CsZnScS3(0 1 0) surface [Cmcm]
functional: r²SCAN+rVV10
IP: 2.7 eV

ordered ReGa0.5Al0.5Si [Pmma]
functional: r2SCAN meta-GGA
ΔH_f: -0.4 eV per atom

LuNb3O6 [P63/mcm]
functional: r2SCAN meta-GGA
net magnetization: 0.0 μ_B/atom

La4NiAg [F-43m], (331) surface, no spin
functional: r2SCAN meta-GGA
surface energy: 0.9 J/m2